Calculated properties

## WSeTe, nanosheet, +2% uniaxial strain in its plane, at right angles to a shortest lattice vector, other dimensions held
GLLB-SC results
mean electron effective mass: 0.31 electron masses

## monoclinic InAlSe₃ (Cm)
r2SCAN+D4 results
mean electron effective mass: 0.36 electron masses

## orthorhombic Ga₆NP₅ (C222)
DFT (PBEsol) results
remark: doubtful
mean electron effective mass: 0.12 electron masses

## rhombohedral TlGeI₃ (R3m)
DFT (PBEsol) results
mean electron effective mass: 0.16 electron masses

## trigonal Ge₃N₄ (P31c), +4.5% biaxial strain in the (0001) plane
DFT (PBE) results
mean electron effective mass: 0.21 electron masses

## monoclinic NbSbO₅ (Cc)
DFT (PBE) results
mean electron effective mass: 0.78 electron masses

## tetragonal InBa₂NbO₆ (P4/mmm)
DFT (r2SCAN) results
mean electron effective mass: 0.46 electron masses

## InI, nanosheet
DFT (r2SCAN) results
mean electron effective mass: 0.25 electron masses

## perovskite KZnF3 (Pm-3m)
DFT (PBE) results
mean electron effective mass: 0.45 electron masses

## monoclinic WO₃ (P2₁/c), +1.2% shear strain between [010] and [100]
DFT (PBEsol) results
remark: doubtful: the cells may differ in a second way, such as a distortion that only some of them made, so their differences needn't come from the stated change
mean electron effective mass: 0.40 electron masses
measured: unstrained WO3 (P21/c): electron mass 0.9 m_e (298 K, approximate value)

## CdB2ZrO6 (R-3), +1% biaxial strain in the (0001) plane
DFT (PBEsol) results
mean electron effective mass: 0.58 electron masses

## orthorhombic GaB₂As₃ (Imm2), +1% biaxial strain in the (001) plane
DFT (PBE) results
mean electron effective mass: 0.28 electron masses

## SnZnTe₂, nanosheet, +3% biaxial strain in its plane
DFT (PBEsol) results
remark: doubtful
mean electron effective mass: 0.13 electron masses

## orthorhombic ordered Ge₀.₅Si₀.₅O₂ (Cmmm), at 6 GPa
PW91 results
mean electron effective mass: 0.34 electron masses

## monoclinic GaB₄P₅ (Cm), +1.2% biaxial strain in the (001) plane
DFT (PBEsol) results
mean electron effective mass: 0.30 electron masses

## trigonal HgZn₅S₆ (P3m1)
MS2 results
mean electron effective mass: 0.19 electron masses

## TiSi2C3 (P3m1)
DFT (PBE) results
remark: doubtful
mean electron effective mass: 1.07 electron masses

## cubic ordered Ge₀.₅Sn₂.₅N₄ (F-43m), -1.5% uniaxial strain along [001]
SCAN results
mean electron effective mass: 0.12 electron masses

## trigonal Ge₂Sc₂S₅ (P-3m1)
DFT (PBE) results
mean electron effective mass: 0.38 electron masses

## rhombohedral ordered In₀.₇₅Ga₀.₂₅AlO₃ (R3), at 5 GPa
DFT (PBEsol) results
mean electron effective mass: 0.31 electron masses

## orthorhombic PbTa₂O₆ (Pnma), -0.8% uniaxial strain along [001]
DFT (PBEsol) results
mean electron effective mass: 1.08 electron masses

## tetragonal Na₂HgI₄ (I-4), +1% biaxial strain in the (001) plane
DFT (PBEsol) results
mean electron effective mass: 0.40 electron masses

## tetragonal LiLaMo₂O₈ (I-4), at 8 GPa
DFT (PBE) results
remark: doubtful
mean electron effective mass: 4.59 electron masses

## trigonal Cu₂ScAlO₄ (P-3m1)
PBEsol+U results
mean electron effective mass: 0.55 electron masses